Computed values

When the reaction Ru(dmpd)2(g) + 39 O3(g) → Ru(s) + 14 CO2(g) + 39 O2(g) + 11 H2O(g) (dmpd: 2,4-dimethylpentadienyl) is calculated with RPBE//rev-vdW-DF2 (remark: this method missed its lab check, putting depositions too far uphill), the reaction energy without zero-point or thermal corrections is -137.76 eV, the Gibbs free energy of reaction at 200 °C and 1 bar partial pressure of each gas is -153.86 eV, the Gibbs free energy of reaction at 300 °C and 1 bar partial pressure of each gas is -157.35 eV and the Gibbs free energy of reaction at 400 °C and 1 bar partial pressure of each gas is -160.75 eV.

We ran r2SCAN+rVV10//rev-vdW-DF2 on the reaction MoOF4(g) + 2/9 (CH3)3CNH2(g) → Mo(s) + 7/9 CF2O(g) + 1/9 CO2(g) + 1/9 N2(g) + 22/9 HF(g) (remark: this method missed its lab check, putting depositions too far uphill) and found that its reaction energy without zero-point or thermal corrections is 3.41 eV, its Gibbs free energy of reaction at 200 °C and 1 bar partial pressure of each gas is 1.87 eV, its Gibbs free energy of reaction at 300 °C and 1 bar partial pressure of each gas is 1.57 eV and its Gibbs free energy of reaction at 400 °C and 1 bar partial pressure of each gas is 1.27 eV.